formula; symmetry; functional; formation enthalpy [eV/atom]
Ni2AlP (nickel aluminum phosphide); P21/c, no. 14; DFT-r2SCAN; -0.56
Cs2Br5Cl12; C2/m, no. 12; r2SCAN+rVV10; -0.59
V-Ni-Cu compound VNi12Cu3; P4/mmm, no. 123; DFT-r2SCAN; -0.02
Y-Ru-Rh compound Y4Ru3Rh; Pmmm, no. 47; DFT-r2SCAN; -0.45